Calculated properties

| crystal | symmetry | system | functional | result |
|---|---|---|---|---|
| CdSnGeAsP | P1 | - | HSEsol | cell volume per atom 25.3 Å³ per atom |
| 312 MAX phase Ti3GeC2 | - | - | phonons alone in PBEsol, at 300 K | electron MFP at 300 K 11.1 nm |
| CdGaSbTe | R3m | gap: HSE06, wavelength: 589, thickness: 500 | r²SCAN | calculated Kane energy E_P of the lowest direct interband transition 8.42 eV |
| Ti3SnO8 | P2 | (11-1) surface | r²SCAN | surface energy σ 1.18 J m-2 |